Simulation summary

Task: estimate the HSE03 result for Th$_2$O$_2$SeS (P4mm, tetragonal) (remark: doubtful: it includes the strain energy of another functional's geometry).
Answer: alloy formation enthalpy from the P4/nmm parent compounds ThOSe and ThOS 10.92 meV atom⁻¹